Formula, Method, Remark, Mean number of N neighbors of a Si atom (within 2.2 Å)
amorphous Ta36Si14N50, DFT (r2SCAN), not checked against measurements; a learned potential made the glass, 2.4